formula & symmetry & functional & ΔHf [eV/atom] \\
\hline
tetragonal MgCdSi & P4/nmm, #129 & r²SCAN & 0.00 \\